Computed values

Formula, Case, Theory, Remark, Result
nitrogen diffusion from below toward the Ru(10-11) surface, "N coverage 10.6 atoms/nm² (7 per cell), most weakly bound atom moving from its most stable subsurface site (depth ≤ 2.15 Å) to its most stable surface site, the rest staying adsorbed", r2SCAN+rVV10 + harmonic transition-state theory on rescaled rev-vdW-DF2 geometries and vibrations, not checked against measurements; the highest saddle may be that of a move along the surface, rate constant at 200 °C expressed as log₁₀(k/s⁻¹) -0.1; rate constant at 300 °C expressed as log₁₀(k/s⁻¹) 2.2; rate constant at 400 °C expressed as log₁₀(k/s⁻¹) 3.9
fluorine diffusion from below toward the Nb(110) surface, "1.6 F/nm², most stable site at 2.15–4.3 Å depth → most stable site at depth ≤ 2.15 Å", RPBE + harmonic transition-state theory on rescaled rev-vdW-DF2 geometries and vibrations, not checked against measurements, rate constant at 200 °C expressed as log₁₀(k/s⁻¹) 4.2; rate constant at 300 °C expressed as log₁₀(k/s⁻¹) 5.7; rate constant at 400 °C expressed as log₁₀(k/s⁻¹) 6.8
amorphous TiSi2O6, "reaction Si-O + H2O → Si-OH + H-O of one molecule with one Si-O bond, at one 1.61 Å bond picked as typical, with the attacked Si bonded to 4 O, and the leaving O to 2 Si at an angle of 155° to the bond", transition-state theory on r2SCAN+rVV10, "not checked against measurements; a learned potential made the glass; other bonds change too; the search is unsure in glasses with a metal; includes the molecule's move from another atom, where it may react more easily; no tunnelling or back reaction", log10 of the first-order rate constant in s⁻¹ at 400 °C for a molecule adjacent to the bond -0.3; log10 of the first-order rate constant in s⁻¹ at 900 °C for a molecule adjacent to the bond 5.0
fluorine diffusion from below toward the Mo(100) surface, "F coverage 10.1 atoms/nm² (8 per cell), most weakly bound atom moving from its most stable subsurface site (depth ≤ 2.15 Å) to its most stable surface site, the rest staying adsorbed", rev-vdW-DF2 + harmonic transition-state theory, "not checked against measurements; a lower route may have been missed; the saddle leads to a state with another adatom moved; almost no barrier, so only a formal rate", rate constant at 200 °C expressed as log₁₀(k/s⁻¹) 12.9; rate constant at 300 °C expressed as log₁₀(k/s⁻¹) 12.9; rate constant at 400 °C expressed as log₁₀(k/s⁻¹) 12.9
outward H diffusion at the (111) surface of ferromagnetic Ni, "H overlayer of 10.5 nm⁻² (5/cell), least-bound adatom moving from its lowest-energy site at 2.15–4.3 Å depth to its lowest-energy site at ≤ 2.15 Å, the rest remaining on the surface, no tunnelling correction", RPBE + harmonic transition-state theory on rescaled rev-vdW-DF2 geometries and vibrations, not checked against measurements, rate constant at 200 °C expressed as log₁₀(k/s⁻¹) 7.8; rate constant at 300 °C expressed as log₁₀(k/s⁻¹) 8.8; rate constant at 400 °C expressed as log₁₀(k/s⁻¹) 9.4
F in-diffusion at the Al-terminated (110) surface of γ-TiAl, "indices of the four-atom cell, the most weakly bound atom of an adsorbed layer of 10.2 F atoms/nm² (7 per cell), with the others left on the surface, from its most stable site on the surface to that up to 2.15 Å deep", r2SCAN+rVV10 + harmonic transition-state theory on rescaled rev-vdW-DF2 geometries and vibrations, "not checked against measurements; the slab may have a lower magnetic state; a lower route may have been missed; rough, as the saddle is mainly a motion of other atoms", rate constant at 200 °C expressed as log₁₀(k/s⁻¹) -13.8; rate constant at 300 °C expressed as log₁₀(k/s⁻¹) -9.2; rate constant at 400 °C expressed as log₁₀(k/s⁻¹) -6.0
diffusion of F toward the bulk at the stepped Ir(211) surface, "weakest-bound atom of a 5.5 atoms/nm² F adlayer (4 per supercell), from its preferred adsorption site to its preferred subsurface site in the top 2.15 Å, others still adsorbed", r2SCAN+rVV10 + harmonic transition-state theory on rescaled rev-vdW-DF2 geometries and vibrations, not checked against measurements; the saddle leads to a state with a displaced host atom, rate constant at 200 °C expressed as log₁₀(k/s⁻¹) -40.3; rate constant at 300 °C expressed as log₁₀(k/s⁻¹) -31.1; rate constant at 400 °C expressed as log₁₀(k/s⁻¹) -24.7
amorphous Si2N2O, "reaction Si-N + HCl → Si-Cl + H-N of one molecule with one Si-N bond, at one 1.87 Å bond picked for a low product, with the attacked Si bonded to 1 O and 3 N, and the leaving N to 3 Si at angles of 89° and 153° to the bond", transition-state theory on r2SCAN+rVV10, not checked against measurements; a learned potential made the glass; may be several orders of magnitude too high; no tunnelling or back reaction, "log10 of the first-order rate constant in s⁻¹ at 25 °C for a molecule adjacent to the bond -10.0; lg r at 25 °C (reaction frequency r per bond in s⁻¹, gas uptake equilibrated at 1 bar) -20.7"